First-principles data

| Compound | Symmetry | Case | Theory | Remark | Result |
|---|---|---|---|---|---|
| perovskite compound LaScO3 | - | (110) film at -2% biaxial strain, space group Pnma | DFT (PBEsol) | not checked against measurements | lowest non-acoustic phonon frequency at the gamma point (20-atom cell, LO-TO splitting omitted) 92 cm⁻¹; highest zone-centre optical phonon frequency in the 20-atom cell without LO-TO splitting 675 cm⁻¹ |
| adsorbed CHNHC on Ni(111) | - | - | optB88-vdW//rev-vdW-DF2 | the same calculation in rev-vdW-DF2 missed its lab check | formation energy referenced to gas-phase CH4, NH3 and H2 3.48 eV |
| gas-phase dissociation Ir(C5Me5)(CO)2⁺ → Ir(C5Me5)(CO) + CO⁺ | - | - | ωB97M-V//ωB97X-D3(BJ) | not checked against measurements; a ground state's spin is unsure | D(0 K) 10.33 eV |
| InP | F-43m | Cu_i at a (110) anti-phase boundary (APB), after sliding sideways from the ideal structure, charge +1 | HSE06 on r2SCAN geometries | not checked against measurements; the reference site may not be converged | segregation energy at the lowest-energy site in the fault (negative = bound) 0.012 eV; minimum segregation energy among sites near the fault, negative if attractive 0.005 eV |
| a-In-Ga-O (cation ratio In:Ga = 1:1) | - | O atom (bonded to 4 In; 2.99 Å from the defect) at an O vacancy holding one H (charge +1; as H on metal; the missing O was bonded to 3 In and 1 Ga; nearest metals Ga at 1.8 Å, In at 2.3 Å, In at 2.4 Å, Ga at 3.2 Å and In at 3.3 Å) | HSE06 on r2SCAN geometries | such values missed their lab check; a learned potential made the glass | electric quadrupole coupling constant C_Q of the O-17 nucleus 4.58 MHz |
| Al vacancy on Al-terminated A15 Mo3Al(210) | - | ideal cut, lowest-energy termination | RPBE | not checked against measurements; this ideal face wouldn't be stable in equilibrium | effective formation energy at 300 °C relative to the stoichiometric bulk crystal 1.06 eV |
| wurtzite-type Al0.67Sc0.33N doped with titanium on 2.08% of the cation sites and carbon on 2.08% of the anion sites | - | stress-free, one quasi-random Al31Sc16TiCN47 cell, lowest unconstrained path found for polarization reversal in 48 formula units | DFT (PBEsol) | not checked against measurements | energy barrier for polarization reversal 56.6 meV per formula unit |
| Al2Y | Fd-3m | Al antisite on the Y site | r2SCAN meta-GGA | - | relaxation volume in a 96-site supercell -7.5 Å³; Q_Bader(Al), antisite -0.12 e |
| the reaction MoI4* + SiH3* → MoI3* + SiH3I* on Si-terminated tetragonal MoSi2(112) | - | - | rev-vdW-DF2 | this method puts whole depositions too far uphill | energy change of the surface reaction, each species adsorbed on its own -0.69 eV |
| a-In-Ga-O (cation ratio In:Ga = 2:1) | - | O atom (of a hydroxyl; neighbours Ga at 1.97 Å (which has 4 O), In at 2.32 Å (4 O), In at 2.41 Å (6 O); H at 1.006 Å; 1.01 Å from the defect) at interstitial H (charge -1; as a hydroxyl; nearest metals Ga at 2.4 Å, In at 2.4 Å, Ga at 2.4 Å, In at 2.7 Å and Ga at 2.7 Å) | HSE06 on r2SCAN geometries | such values missed their lab check; a learned potential made the glass; the structure isn't a minimum in HSE06; metals trap two of the electrons, and in HSE06 such forms are almost never as stable as charge +1 | electric quadrupole coupling constant C_Q of the O-17 nucleus -3.71 MHz; η (EFG) 0.72 |
| amorphous Si3N4 with 4.3×10¹⁴ cm⁻² NH2 and 4.3×10¹⁴ cm⁻² NH | - | reaction [C2H3O2]* + Hf(NEtMe)4 → NEtMe* + [C2H3O2]Hf(NEtMe)3 (Hf(NEtMe)4 = tetrakis(ethylmethylamido)hafnium) at a full inhibitor layer of acetic acid (bound by AcOH + NH2* → C2H3O2* + NH3; 4.3 per nm²), less one molecule per cell,, 1.16 nm² cell | ωB97M-V//r2SCAN+rVV10 | not checked against measurements; crowded by its periodic images; from a constrained structure, not a true saddle; its edge-sharing tetrahedra may be unusually reactive; one patch of a glass that a learned potential made; the slab has a lower form | ΔE‡ (from the adsorbed state) 2.00 eV |
| an extra Al atom in amorphous SiOₓ with x = 1.5 | - | charge +1, mean over cells | r2SCAN meta-GGA | the glass is a bond-switching model | M_tot at the migration IS 0 μB; minimum Al–neighbour separation at the beginning of the migration path 1.69 Å; E_strain of the glass (initial state of migration) 8.62 eV |
| breaking of the Ga-P bond in a cluster model of GaP, Ga(OH)2(H2O)-PH2, on reaction with H3PO4 in the aqueous phase | - | 3 further explicit waters, etchant at 1 mol/L, a path on which the metal first binds the new group | ωB97M-V/SMD//B3LYP-D4 | this method missed its lab check; includes the metal's uptake of water; the metal may hold too few waters | free energy of the pre-reaction complex with respect to the isolated reactants at 25 °C -18.9 kJ/mol; ΔG‡(TS1) vs. separated reactants (Ga–O formation, 25 °C) 5.2 kJ/mol; Gibbs free energy at 25 °C of intermediate Int1 (after the metal binds a new ligand other than water, before bond cleavage) referenced to the infinitely separated reactants -39.0 kJ/mol; ΔG‡ of TS2 (2 H transfers) measured from the separated reactants at 25 °C 35.9 kJ/mol; free energy of intermediate 2, with the bond unbroken and a new non-aqua ligand on the metal centre, relative to the isolated reactants at 25 °C -18.7 kJ/mol; relative Gibbs energy of the post-reaction complex (25 °C, separated reactants as zero) -36.6 kJ/mol |
| zinc-blende AlP | F-43m | Na on Al's site | DD-RSH-CAM | a further charge may be stable | q_min (lowest stable charge state) -2 e |
| bond-breaking step that turns adsorbed Ti(CH3)2 into adsorbed Ti(CH2)(CH3) plus hydrogen adatom on N/Ti-terminated TiN(100) | - | - | RPBE//rev-vdW-DF2 | this method puts whole depositions too far uphill | energy change of the surface reaction, each species adsorbed on its own 0.97 eV |
| the reaction H2* → 2 H* on Ru(0001) precovered with 1.3 chd per nm² | - | 1.59 nm² cell, chd: 1,3-cyclohexadiene | harmonic transition-state theory on RPBE//rev-vdW-DF2 | the search may have missed a lower arrangement of the layer | log10 of the forward rate constant in s⁻¹ at 200 °C 12.1; log10 of the forward rate constant in s⁻¹ at 300 °C 12.3; log10 of the forward rate constant in s⁻¹ at 400 °C 12.4; base-10 logarithm of the per-site reverse rate constant in s⁻¹ at 300 °C and unit coverages 7.4; log10(reaction probability per collision from the gas) at 300 °C, site blocking by the layer ignored -0.2 |
| H interstitial at SiO2/4H-SiC interfaces on the two polar faces | - | 7.0 Å into the 4H-SiC from interface 2, the C face, (000-1), of 4H-SiC against SiO2, bonded to 1 C + 1 Si at charge +1, bonded to 4 Si at charge -1 | HSE06 hybrid DFT | one site in one model | net spin magnetic moment in charge state +1 0.00 μB; length of the shortest bond formed by the H atom, with C, charge state +1 1.112 Å; q_IAO(H), charge state +1 0.23 e |
| pristine Si0.5Ge0.5(100) with buckled dimers in a p(2×2) arrangement | - | surface Ge atom (bonded to 3 Si, and to Al of the adsorbate; 0.3 Å below the adsorbate-free surface's top heavy atom) beside reacted AlMe3 (split into C2H6Al (on Ge and Si) and CH3 (on Si)), coverage 0.82 per nm² | HSE06 ΔSCF on r2SCAN+rVV10 geometries | its lab check passed, but had no case like this; one random arrangement of the alloy; a 3p hole stands in for the 3d one; other products may be lower | E_B(Ge 3d5/2) (adsorbate-free surface E_vac = 0, calibrated to one experimental line) 33.94 eV; Ge 3d5/2 binding energy shift relative to the substrate peak 0.00 eV |
| the reaction Mo((CH3)3CN)2(N(CH3)2)(NH2)* → Mo((CH3)3CN)2(N(CH3)2)(NH)* + H* on Mo/N-terminated β-Mo2N(001) | - | - | r2SCAN+rVV10//rev-vdW-DF2 | the same calculation in rev-vdW-DF2 missed its lab check; the program warned about an electronic state | activation barrier relative to the adsorbed reactant 1.51 eV |
| gaseous Al(NEt2)3⁻ | - | doublet, anion of: tris(diethylamido)aluminium | ωB97X-D3(BJ) | the ion is at best metastable | Hirshfeld partial charge on aluminum 0.23 e; Hirshfeld charge on each diethylamido ligand -0.41 e; Hirshfeld spin population on the Al atom 0.64; Hirshfeld spin population on each diethylamido ligand 0.12 |
| a-In-Zn-O (cation ratio In:Zn = 1:1) | - | In atom (bonded to 5 O; 3.13 Å from the defect) at an O vacancy holding two H (charge +2; as one H on metal and a hydroxyl; the missing O was bonded to 3 In and 1 Zn; nearest metals Zn at 1.9 Å, In at 2.2 Å, In at 2.2 Å, In at 2.7 Å and Zn at 3.3 Å) | LAK on r2SCAN geometries | such values missed their lab check, which had only other elements; a learned potential made the glass; the structure isn't a minimum in HSE06 | ¹¹⁵In quadrupolar coupling constant C_Q -303 MHz |
| gaseous Ru(CO)4(PH3)⁻ | - | doublet, anion of: tetracarbonyl(phosphine)ruthenium | ωB97X-D3(BJ) | the ion is at best metastable | shortest distance from the central ruthenium atom to a ligand carbon atom 1.900 Å; maximum Ru–C distance (central atom to ligand) 2.136 Å; Ru–P distance 2.322 Å; smallest C–Ru–C bond angle 87 °; maximum C-Ru-C angle 176 °; smallest C–Ru–P bond angle 83 ° |
| ZnInGaO4 | R3m | Ti substituting for Zn, ordered model, charge +2, no free-carrier scattering, 1e20 defects/cm³, averaged over directions | r2SCAN + T-matrix and Boltzmann transport | this method missed its lab check on dopants that give free carriers; the defect's scattering is probably a little low; the real, disordered material conducts heat much less well | lattice thermal conductivity κ_L at 300 K for a boundary mean free path of 20 nm 5.09 W/(m K); lattice thermal conductivity κ_L at 300 K for a boundary mean free path of 100 nm 8.78 W/(m K); lattice thermal conductivity κ_L at 300 K for a boundary mean free path of 1000 nm 14.9 W/(m K) |
| AlMe3 adsorbed on bare TaC(100) | - | coverage 0.78 per nm², intact | r2SCAN+rVV10 | this method missed its lab check | adsorption energy relative to half a TMA dimer in the gas phase -1.66 eV |